DFT results

With PBE0, we obtain for GdDyV2O8 in I-4m2 (remark: doubtful) a computed band gap of 5.0 eV. With r²SCAN, we obtain for a neutral C vacancy (VC) in Hf3ZrCN3 in Pm-3m (simulation box of 32 atoms) a mean outward shift of the defect site's first shell of neighbours of 0.060 Å and a largest shift of a host atom of 0.060 Å. With r²SCAN+D3(BJ), we obtain for a Nb atom occupying a Pd lattice site (NbPd) in Pd2In3 in P-3m1 (8.33% Nb substitution) a density of states within about 0.4 eV of the Fermi level of 0.349 states/eV per atom. With HSE, we obtain for a Sn atom occupying an In lattice site (SnIn) in Sc2InSe in R-3m (1 in every 7 substituted) a substitution energy of -0.4 eV. With DD-r²SCANH, we obtain for Se substituting for O (site 4 of 4) in YScNb2O8 in C2 (1 in 16) a computed widest gap near the Fermi level of 3.835 eV and a computed gap between filled and empty levels of 3.835 eV. Calculations on Zr2TaSe2S3Te in Cm with HSE06+D3(BJ) yield a computed band gap of 0.0 eV. Calculations on a neutral O vacancy (next to 2 Cr) in Sr3TiCr2O9 in P3m1 (45-atom cell, from the pure elements) with GGA-PBEsol yield a defect formation energy of 3.4 eV. With r²SCAN+rVV10, we obtain for a N atom occupying a C lattice site (N(C)) (next to 5 Ti and 1 V) in Ti2VC3 in I4/mmm (16.7% N substitution) a density of states within about 0.4 eV of the Fermi level of 0.385 states/eV per atom. With HSEsol, we obtain for the (110) surface of MnFe2CoNi2 in P4mm (5.2 Å film) a net moment of 2.3 μB/atom. Calculations on a neutral Hf vacancy in HfCo5 in F-43m (24-atom cell, Co-rich) with MACE-MPA-0 (machine-learned potential) yield a defect formation energy of 3.7 eV. Calculations on a Ni atom occupying an Ag lattice site (NiAg) (12-fold site) in Ag3Cu4 in I4/mmm (1 in every 15 substituted) with GGA-PBEsol yield a density of states within about 0.4 eV of the Fermi level of 0.317 states/eV per atom. Calculations on a P atom occupying a Se lattice site (PSe) in Sc3Bi2Se in C2/m (1 in every 6 substituted) with HISS yield a density of states within about 0.4 eV of the Fermi level of 0.298 states/eV per atom. With r²SCAN, we obtain for the (11-20) face of BaLa2Pt in R-3m (6.3 Å thick) a mean distance to the nearest neighbour of 3.207 Å, a distance between the film's outermost nuclei of 4.717 Å and a shortest distance between two atoms of 2.797 Å. With WC, we obtain for Te substituting for Br (1-fold site) in MgInBr3 in Pnma (8.33% Te) a computed gap between filled and empty levels of 0.000 eV. With r²SCAN+SOC, we obtain for Pb substituting for Ga (site 2 of 3) in Y2PdAu3Ga4 in C222 (1 in 12) (remark: doubtful: it includes the strain energy of another functional's geometry) a substitution energy of 1.2 eV. With HSE, we obtain for Zr4AsN2S in P-6m2 (remark: doubtful: it includes the strain energy of another functional's geometry) an energy of formation of -1.6 eV/atom. With r²SCAN, we obtain for Co substituting for Mg in MgO in Fm-3m (1 in 27) a lattice constant a of 4.205 Å, a mean distance from the doped site to its 6 nearest neighbours of 2.124 Å and a change in volume per atom of 0.049 %. With WC, we obtain for a Pb atom occupying an Ag lattice site (PbAg) in AgCu4Al3 in Pmma (1 in every 4 substituted) a density of states within about 0.4 eV of the Fermi level of 0.236 states/eV per atom. With optPBE-vdW, we obtain for the (010) face of NiAgCu2Al6 in Cm (8.2 Å thick) a work function of 4.7 eV. With r²SCAN, we obtain for CdHgZnTe3 in P3m1 an energy of formation of -0.4 eV/atom. With HSE, we obtain for the (100) surface of Hf2MoZn2 in Cmmm (7.3 Å film) (remark: doubtful) a density of states within about 0.2 eV of the Fermi level of 0.744 states/eV per atom. Calculations on the (100) face of SiSn in C2 (8.5 Å slab, dangling bonds saturated with H) with HSE yield a distance between the film's outermost nuclei other than H of 8.311 Å and a shortest distance between two atoms other than H of 2.341 Å. Calculations on a Sn atom occupying a Bi lattice site (SnBi) (site 2 of 2) in SrBi2ZrO6 in R3 (1 in every 8 substituted) with r²SCAN yield a net spin moment of the cell of 1 μB and a largest spin moment on one atom of 0.181 μB. With HISS, we obtain for a Ta atom occupying a Zr lattice site (TaZr) in Zr2Cu2GeSiP2 in P-4m2 (1 in every 8 substituted) a density of states within about 0.4 eV of the Fermi level of 0.159 states/eV per atom.